First-principles data

## InGaZnO4 in a low-density amorphous state at 5.53 g/cm³, Ga atom (neighbours O at 1.85, 1.89, 1.91 and 2.03 Å; H at 1.69 Å; nearest metal In at 2.95 Å; 1.69 Å from the defect) at an O vacancy holding one H (charge -1; as H on metal; the missing O was bonded to 3 In and 1 Ga; nearest metals Ga at 2.0 Å, In at 2.2 Å, In at 2.3 Å, In at 2.7 Å and In at 3.0 Å)
HSE06 ΔSCF on r2SCAN geometries results
remark: not checked against measurements; a learned potential made the glass; metals trap two of the electrons, and in HSE06 such forms are almost never as stable as charge +1; without the cell's charged background, about 0.2 eV higher per unit of positive charge
Ga 2p core-level shift (CLS) from the mean Ga binding energy in the pristine film: -0.34 eV